DFT results

## Ir (#225), cleavage along a (111) plane doped with Fe at Ir sites, 3.91 Fe per nm² or 1 per 4 primitive cells of the plane, neutral cell, cut between atomic planes 2.22 Å apart
RPBE on rescaled r2SCAN geometries results
remark: not checked against measurements
relaxed work of separation W_sep (both surfaces combined): 4.21 J m-2

## Cu (Fm-3m), cleavage through a sheet of Li on Cu sites in the (100) plane, 3.92 Li per nm² or 1 per 4 primitive cells of the plane, neutral cell, cut between atomic planes 1.79 Å apart
r2SCAN+rVV10 on r2SCAN geometries results
remark: not checked against measurements
relaxed work of separation W_sep (both surfaces combined): 3.61 J m-2